Calculations on an O atom (bonded to 1 Ga and 3 Zn; 3.02 Å from the defect) at interstitial H (charge -1; as H on metal; nearest metals Ga at 1.6 Å, Zn at 2.1 Å, Ga at 3.2 Å, Zn at 3.4 Å and In at 3.7 Å) in reduced-density amorphous InGaZnO4 (ρ = 4.75 g cm⁻³) with r²SCAN (remark: such values missed their lab check; a learned potential made the glass; usually not the lowest form at this charge) yield a ¹⁷O quadrupole coupling C_Q (eQV_zz/h) of 1.65 MHz and a quadrupolar asymmetry parameter ηQ of 0.20.